Calculated properties

Crystal  Space group  Method  Calculated least direct gap [eV]
rhombohedral Li₂Mg₃Si₂  R3m  hybrid DFT (HSE06)  1.16